formula & space group & case & method & remark & lowest resonant phonon-scattering frequency (sharp or broad, from the scattering phase shifts) [THz] \\
\hline
wurtzite ZnO & P63mc & Br on O's site, charge +1 & HSE06 (partly with r2SCAN force constants) + T-matrix & not checked against measurements; the defect's scattering is probably a little low; a charged defect's resonance can depend on the cell's size & 2.2 \\
w-AlN & - & Pt_Al defect, defect charge +1, spin magnetic moment 2 μB & r2SCAN + T-matrix & not checked against measurements; the defect's scattering is probably a little low; a charged defect's resonance can depend on the cell's size; leaves out scattering by the defect's spin or reorientation & 2.3 \\
cubic diamond (C) & - & N_C defect, charge-neutral, 1 unpaired spin & r2SCAN + T-matrix & not checked against measurements; leaves out scattering by the defect's spin or reorientation & 26 \\
4H-SiC & - & Re_C defect, 4H, C(k) site, q = +1, 2 unpaired electrons, off-center Re & r2SCAN + T-matrix & not checked against measurements; the defect's scattering is probably a little low; a charged defect's resonance can depend on the cell's size; leaves out scattering by the defect's spin or reorientation & 3.2 \\